TaRh$_2$Ni (P4/mmm)
functional: DFT-PBEsol
mean density of states in a window of roughly ±0.4 eV centred on E$_F$: 0.666 states/eV per atom

Pd$_5$SnAs$_2$ (Immm)
functional: DFT-HSE06
mean density of states in a window of roughly ±0.4 eV centred on E$_F$: 0.365 states/eV per atom